First-principles data

monoclinic Cu2TiO3(100) surface (space group C2/m, no. 12) was studied in DFT (r2SCAN), where its valence band maximum below the vacuum level equals 4.5 eV.
In2Ge3N4 (space group C2/m) (no spin) was studied in DFT (r2SCAN), where its ρ equals 6.12 g/cc, its cohesive energy (E_coh) equals 4.02 eV atom⁻¹ and its DOS at the Fermi level equals 0.139 per eV per atom.
Within DFT (r2SCAN), Al2SnSi2 (space group Amm2) is found to have a ρ of 3.81 g/cc, a decomposition energy ΔE_d (compound minus competing phases) of 74 meV per atom, a cohesive energy (E_coh) of 3.88 eV atom⁻¹ and a DOS at the Fermi level of 0.26 per eV per atom.
Within r²SCAN+rVV10, ZrW2O7 (space group P21/c) is found to have a formation enthalpy of -2.7 eV atom⁻¹.
orthorhombic B6As (space group Cmcm, no. 63) was studied in hybrid DFT (HSE06), where its calculated E_g equals 3.8 eV. In experiments on B6As (R-3m), the band gap is 3.2 eV.
trigonal Zn6In3GaAl2S15(10-10) surface (space group P31m, no. 157) was studied in r²SCAN+rVV10, where its γ_surf equals 0.7 J/m².
TaNb4Fe4Ge4 (space group I4/m) was studied in DFT (r2SCAN), where its ρ equals 9.02 g/cc, its decomposition energy ΔE_d (compound minus competing phases) equals 15 meV per atom, its cohesive energy (E_coh) equals 5.58 eV atom⁻¹ and its DOS at the Fermi level equals 0.42 per eV per atom.
Within r²SCAN+rVV10, triclinic Y2Sc2ZrP3 (space group P-1, no. 2) is found to have a maximum magnetic moment on an individual atom of 0.66 μB, a μ_0M_s of 0.00 T and an absolute spin polarisation at the Fermi level of 5 %.
Zn2(SeO3)(SeO4) (space group P1) was studied in DFT (r2SCAN), where its formation enthalpy equals -1.1 eV atom⁻¹.
monoclinic C2N4Cl2 (space group P21/c, no. 14) was studied in HSE06+D3, where its volume equals 16 Å3/atom.
Within r²SCAN+rVV10, orthorhombic KTeF5 (space group Pbcm, no. 57) is found to have a ρ of 3.78 g/cc, a decomposition energy ΔE_d (compound minus competing phases) of -36 meV per atom and a cohesive energy (E_coh) of 3.73 eV atom⁻¹. When it is measured, the density is 3.57 g/cm³ (single crystal, X-ray density).
Within DFT (r2SCAN), Li4CoFeS4 (space group I222) is found to have a ρ of 2.77 g/cc and a cohesive energy (E_coh) of 3.79 eV atom⁻¹.
monoclinic In2SiS5 (space group P21/c, no. 14) was studied in r²SCAN+rVV10, where its magnetic moment equals 0.0 μ_B/atom.
alpha-Zn2V2O7 was studied in DFT (r2SCAN), where its magnetic moment equals 0.0 μ_B/atom.
monoclinic Au2IrWSe6 (space group Pm, no. 6) was studied in r²SCAN+rVV10, where its ρ equals 8.92 g/cc, its decomposition energy ΔE_d (compound minus competing phases) equals 117 meV per atom, its cohesive energy (E_coh) equals 4.22 eV atom⁻¹ and its DOS at the Fermi level equals 0.24 per eV per atom.
monoclinic Nb2S5 (space group Cm, no. 8) was studied in r²SCAN+rVV10, where its volume equals 21 Å3/atom.